DFT results

Q: What does r2SCAN+rVV10 give for vacancy-compensated Li-doped HfO2 (monoclinic, P21/c) with 6.25% Li on cation sites and 4.69% vacancies on O sites (no applied stress, one SQS realization with cell contents Hf30Li2O61)?
A: The effective CN of Li is 4.7, the mean bond length around Li is 2.073 angstrom, the effective CN of Hf is 6.5, the mean bond length around Hf is 2.114 angstrom, the effective CN of O is 3.4 and the mean bond length around O is 2.116 angstrom.